First-principles data

Formula; Space group; Method; Remark; Total magnetic moment per atom [Bohr magnetons per atom]
BaCdOTe; P6_3mc; r2SCAN meta-GGA; -; 0.00
LiFe2; Fd-3m; r2SCAN meta-GGA; -; 1.77
YCuIn; P-62m; r²SCAN+rVV10; -; 0.00
Na3Sr2SbO6; C2/m; PBE0; -; 0.00
keutschite (AgCu2AsS4); -; HSE06 hybrid DFT; -; 0.00
BaRhBi; Pnma; r2SCAN meta-GGA; -; 0.00
AgIn2PS2; I-4m2; r²SCAN+rVV10; -; 0.00
Mg2ZnGa3; Cmcm; r2SCAN meta-GGA; -; 0.00
FeSbO4; I4_1md; r²SCAN+U; -; 0.00
CdAs2; Pna2_1; r2SCAN meta-GGA; -; 0.00
ScNiP; Pnma; r2SCAN meta-GGA; -; 0.00
Ag5Cl7; P-1; r²SCAN+rVV10; -; 0.00
ScAgSn2; P4/mmm; r2SCAN meta-GGA; -; 0.00
ZrRhP; Pnma; r2SCAN meta-GGA; -; 0.00
CaSiF6; Fm-3m; r2SCAN meta-GGA; -; 0.00
Bi24Ta2O41; P222; r2SCAN meta-GGA; -; 0.00
VMnGa5; Cmmm; r2SCAN meta-GGA; -; 0.42
pyrochlore Bi2Ru2O7; -; r2SCAN meta-GGA; -; 0.00
NdMgCu4; F-43m; r2SCAN meta-GGA; 4f moments left out; 0.00
Y3Sb2Te; I4/mmm; r2SCAN meta-GGA; -; 0.00
CuGa3P2Se2; Cmm2; HSE06 hybrid DFT; -; 0.00
Sc2MoO6; P4_2/mnm; PBE0; -; 0.00
Hf2NbIn; Cmcm; r²SCAN+rVV10; -; 0.00
TmZnGe; P6_3/mmc; r2SCAN meta-GGA; 4f moments left out; 0.00
TiFeNi6; Fm-3m; r2SCAN meta-GGA; -; 0.68
HoCu2Ge2; I4/mmm; r²SCAN+rVV10; 4f moments left out; 0.00
CaAl2SiN4; I-42m; r2SCAN meta-GGA; -; 0.00
AuBe5-type HfNi5; -; OFR2; -; 0.00
zinc-blende GeSi; -; HSE06 hybrid DFT; -; 0.00
La3SbN2; Pmmn; r²SCANh; -; 0.00
MgCd7O8; P3m1; HSE06 hybrid DFT; -; 0.00
Mg2InSbN4; Pmn2_1; r2SCAN meta-GGA; -; 0.00